DFT results

* methanol on clean Ir(111), coverage 0.98 per nm², intact: rev-vdW-DF2 shortest bond from adsorbate O to surface Ir 2.26 Å